DFT results

When TaCo6Ge6 (P6/mmm) is calculated with GGA-PBE, the density is 9.497 g/cm³, the mean distance to the nearest neighbour is 2.453 Å, the lattice constant a is 5.025 Å, the lattice constant c is 7.757 Å and the mean distance from the Ta site to its 20 nearest neighbours is 3.031 Å.

When Sn₃NbS₈ (Pm, #6) is calculated with DFT-LDA (remark: doubtful), the density of states within about 0.4 eV of the Fermi level is 0.182 states/eV per atom.

We ran optB88-vdW on monoclinic gallium sesquioxide (+2.4% (001) biaxial strain) and found that its calculated smallest direct gap is 1.744 eV. Experimentally, unstrained Ga2O3 (β, C2/m) has a smallest direct gap of 4.9 eV (ARPES).

When W₅Ge₃ (P6₃/mcm, #193) is calculated with GGA-PBE, the volume is 15.6 Å³/atom.